r2SCAN run on interstitial O2 molecule in a-InZnO with In:Zn = 1:2, averaged over sites lining the voids (remark: a learned potential made the glass; not checked against measurements, and a related check on crystals missed) finished: (0/-2) CTL below the CBM = 0.36 eV, (0/-1) CTL below the CBM = 0.56 eV
HSE06 run on N on O's site in amorphous Ga-Zn oxide (Ga:Zn = 2:1), at an O site originally bonded to Ga at 1.80 Å, Ga at 1.84 Å, Zn at 2.13 Å (remark: a learned potential made the glass; not checked against measurements, and a related check on crystals missed; a single hole may be bound too weakly; one site in one model; includes a lasting rearrangement of the glass) finished: donor ionization energy (+1/0) = 1.38 eV, (0/-1) CTL below the CBM = 1.34 eV, (+1/0) CTL above the VBM = 1.52 eV, acceptor ionization energy (0/-1) = 1.55 eV
r2SCAN run on oxygen interstitial in melt-quenched amorphous InGaZnO4 (270 K/ps), at a site where it rests at charge 0 as a peroxide ion, with O bonded to Zn at 2.01 Å, Zn at 2.05 Å, In at 2.34 Å, and O bonded to Zn at 2.06 Å, Ga at 2.14 Å (remark: a learned potential made the glass; not checked against measurements, and a related check on crystals missed; a single hole may be bound too weakly; one site in one model; a lower form of another sort isn't counted) finished: (-1/-2) CTL below the CBM = 1.20 eV, (-1/-2) CTL above the VBM = 0.09 eV
r2SCAN+rVV10 run on Cl on N's site beside Cl on N's site in free-standing monolayer h-BN (remark: the same atoms are lower as another defect; the conduction band edge is a weakly bound state; an unsure charge correction; such values missed their lab check) finished: (+2/+1) CTL below the CBM = 6.12 eV, (-1/-2) CTL below the CBM = -0.64 eV
r2SCAN run on interstitial H in amorphous In-Ga-Sn-Zn oxide (In:Ga:Sn:Zn = 2:1:1:2), 145-atom sample no. 2 (remark: a learned potential made the glass; not checked against measurements; the RPA puts such levels lower in energy; the trap may ionise in a larger cell) finished: EC − ε(+1/-1) with each charge state at its lowest-energy site = -0.95 eV
HSE06 run on zircon-type hafnium orthosilicate, P_i (remark: a lower state may be missing; a charge may not be stable; the carriers may be the host's own; the host's gap may be too narrow; this method missed its lab check) finished: (-3/-5) CTL below the CBM = 0.14 eV